Task: estimate the HSE result for a Co dopant on a Sn site in cassiterite (SnO2) (charge 0, spin 1/2, about D2h symmetry, nucleus: Sn with 6 O at 2.06 to 2.09 Å, 3.68 Å from the atom with the most spin, mean of 4 alike) (remark: the isotropic part lacks core polarization).
Answer: isotropic ¹¹⁹Sn hyperfine coupling a -47.5 MHz and axial ¹¹⁹Sn hyperfine coupling b (A∥ = a + 2b) -0.27 MHz